Q: What does r2SCAN+rVV10 give for titanium trisulfide (space group Cmcm) (+1.5% biaxial (010) strain at constant perpendicular cell length)?
A: The energy relative to the unstrained cell is 4.197 meV/atom and the mean in-plane stress, positive in tension is 2.295 GPa.

Q: What does PBEsol+D3(BJ)-ATM give for magnesium thiogallate (space group P-42m) (remark: without LO-TO splitting)?
A: The highest zone-center phonon frequency is 375 cm⁻¹.

Task: estimate the WC result for LiIrSe2 (space group R-3m) (+3% biaxial strain parallel to (11-20), zero out-of-plane strain).
Answer: energy relative to the unstrained cell 13.09 meV/atom and mean in-plane stress, positive in tension 3.759 GPa

Q: What does r2SCAN give for Al<sub>3</sub>As<sub>2</sub>N (space group Cmc2<sub>1</sub>)?
A: The formation energy is -0.81 eV per atom.

Task: estimate the r2SCAN result for Ga4AlP2As3 (space group R3m) (+1.5% biaxial strain in the (0001) plane).
Answer: volume 22.3 Å³ per atom

Task: estimate the Stillinger-Weber (force field) result for Zn8SeTe7 (space group P3m1).
Answer: lowest optical phonon at the zone centre (negative if imaginary) 22.31 cm⁻¹

Q: What does HSE06 give for MgCdHg<sub>2</sub>Se<sub>4</sub> (space group I-42m) (uniaxial strain ∥ [100]: +1.6%)?
A: The theoretical smallest direct gap is 1.050 eV, the energy relative to the unstrained cell is 0.626 meV/atom and the uniaxial stress, positive in tension is 0.448 GPa.

Q: What does HSE06 give for K2Na4BiAs (space group Pmm2)?
A: The volume is 33.2 Å³ per atom.

Task: estimate the LDA result for CaMg<sub>2</sub>Sb<sub>2</sub> (space group P-3m1) (at 8 GPa) (remark: without LO-TO splitting).
Answer: highest zone-center phonon frequency 290 cm⁻¹

Q: What does MS1 give for CsRbS (space group F-43m) (remark: doubtful)?
A: The hole mass (harmonic mean over directions) is 2.679 m_e.

Q: What does LDA (VWN) give for CrB-type nickel monoboride (sheared by +1.5% between the [010] and [100] axes)?
A: The density of states within about 0.2 eV of the Fermi level is 0.290 states/eV per atom and the mean Fermi velocity is 4.438 10⁵ m/s.

Q: What does GFN1-xTB (tight binding) give for Ga<sub>2</sub>AlP<sub>2</sub>As (space group P3m1) (biaxially strained by +3.6% in the (0001) plane)?
A: The energy relative to the unstrained cell is 23.61 meV/atom and the mean in-plane stress, positive in tension is 4.462 GPa.